Simulation summary

At the rev-vdW-DF2 level, W₄Se₅S₃ [Cm] shows an orientationally averaged effective hole mass (harmonic average) of 0.839 m_e.
At the mBJ level, RbNaCuP [P21/m] shows an orientationally averaged effective hole mass (harmonic average) of 0.807 m_e.
According to mTASK, Bi₂SiN₂O₂ [P3̄m1] has an orientationally averaged effective hole mass (harmonic average) of 1.249 m_e and a median of the energy distribution of optical transitions of 6.216 eV.
At the r²SCAN+D3(BJ)-ATM level, C₄H₃N₃ [Pc] (uniaxially strained by +4.5% along [001]) shows an orientationally averaged effective hole mass (harmonic average) of 5.113 m_e, an energy relative to the unstrained structure of 2.787 meV/atom and a uniaxial stress (tension positive) of 1.709 GPa.